* a free-standing (101) film of 8 cation layers cut from monoclinic (P21/c) ZrO2, with 2 H2O taken up on each face per 42 Å² cell: r²SCAN+rVV10 (remark: not checked against measurements) avg. cation Bader charge, cation layer no. 1 from surface, avg. of both faces 2.66 e, avg. cation Bader charge, cation layer no. 2 from surface, avg. of both faces 2.68 e, avg. cation Bader charge, cation layer no. 3 from surface, avg. of both faces 2.67 e, avg. cation Bader charge, cation layer no. 4 from surface, avg. of both faces 2.68 e
* free-standing (11-20) film of 7 cation layers cut from hexagonal (P-3m1) La2O3, Miller indices referred to a 3.9 × 3.9 × 6.1 Å cell, clean surface: r²SCAN+rVV10 (remark: not checked against measurements) avg. cation Bader charge, cation layer no. 1 from surface, avg. of both faces 2.03 e, avg. cation Bader charge, cation layer no. 2 from surface, avg. of both faces 2.08 e, avg. cation Bader charge, cation layer no. 3 from surface, avg. of both faces 2.08 e, avg. cation Bader charge, cation layer no. 4 from surface, avg. of both faces 2.08 e
* free-standing wurtzite (P6_3mc) ZnO(0001) slab with 6 cation layers, 2 H⁺ on the negative surface balanced by as many OH⁻ on the positive surface, adsorbed in a 36 Å² (2×2) cell: r²SCAN+rVV10 (remark: not checked against measurements) average Bader charge on the cations of cation plane 1, counting from the surface with positive polarization charge 1.29 e, average Bader charge on the cations of cation plane 2, counting from the surface with positive polarization charge 1.27 e, average Bader charge on the cations of cation plane 3, counting from the surface with positive polarization charge 1.27 e, average Bader charge on the cations of cation plane 4, counting from the surface with positive polarization charge 1.27 e, average Bader charge on the cations of cation plane 5, counting from the surface with positive polarization charge 1.27 e, average Bader charge on the cations of cation plane 6, counting from the surface with positive polarization charge 1.26 e
* polar o-phase (Pca21) Hf0.5Zr0.5O2 (111) film with 10 layers of metal ions and vacuum on both sides, polar axis along c, alternating Hf and Zr planes, 4 H2O adsorbed on each surface and 1 H⁺ transferred from the positive to the negative surface per 45 Å² cell: r²SCAN+rVV10 (remark: not checked against measurements) average Bader charge on the cations of cation plane 1, counting from the surface with positive polarization charge 2.67 e, average Bader charge on the cations of cation plane 2, counting from the surface with positive polarization charge 2.68 e, average Bader charge on the cations of cation plane 3, counting from the surface with positive polarization charge 2.67 e, average Bader charge on the cations of cation plane 4, counting from the surface with positive polarization charge 2.67 e, average Bader charge on the cations of cation plane 5, counting from the surface with positive polarization charge 2.67 e, average Bader charge on the cations of cation plane 6, counting from the surface with positive polarization charge 2.67 e